[r2SCAN meta-GGA] SnNi2La2 in P2/m: lattice constant a = 4.171 Å, b-axis lattice constant = 3.854 Å, unit-cell parameter c = 7.405 Å, crystallographic density Dx = 7.472 g/cc, average nearest-neighbor distance ⟨dNN⟩ = 2.774 Å, average distance between Ni and its 9 nearest neighbours = 2.877 Å
[rVV10] VW3S7Te in P3m1, neutral S-site vacancy (v_{S}) (site 4 of 7), supercell of 36 atoms: average DOS within approximately ±0.4 eV of the Fermi level = 0.219 states/eV per atom, spin polarization near EF = -23.75 %, net spin magnetisation per cell = 2.503 μB, largest local spin magnetic moment μ_spin = 0.669 μB
[r2SCAN meta-GGA] Ir2W3NbTa4 in Amm2: crystallographic density Dx = 17.57 g/cc, average nearest-neighbor distance ⟨dNN⟩ = 2.751 Å, lattice constant a = 4.579 Å, b-axis lattice constant = 4.581 Å, unit-cell parameter c = 15.79 Å, average distance between W and its 14 nearest neighbours = 2.968 Å
[r2SCAN+D4] Al3GaLa in I4mm, neutral antisite La on the Al sublattice (La_{Al}) (4-fold site), 45-atom supercell, referenced to the pure elements (remark: doubtful: it includes the strain energy of another functional's geometry): E_f = 1.59 eV